Within r2SCAN meta-GGA, alpha-Zn2V2O7 [C2/c] (+3% biaxial strain in the (001) plane) is found to have a longest distance from O to its first shell of neighbours of 1.778 Å and a strain normal to the (001) plane of -2.569 %.

ordered In$_{0.4}$Al$_{0.6}$N [No. 166] (external pressure of 5 GPa) was studied in r2SCAN meta-GGA, where its volume equals 9.8 Å³/atom.

Within DFT (PBEsol), InNbTaC [No. 187] is found to have a density of states within about 0.2 eV of the Fermi level of 0.414 states/eV per atom, a shear modulus (Hill average) of 109.7 GPa, a Young's modulus (Hill average) of 273.4 GPa, an elastic constant C11 of 322.8 GPa, an elastic constant C12 of 88.25 GPa and an elastic constant C13 of 124.3 GPa.

Within DFT-LDA, Ga$_4$PAs$_2$Sb [No. 82] is found to have a hole mass (harmonic mean over directions) of 0.086 m_e.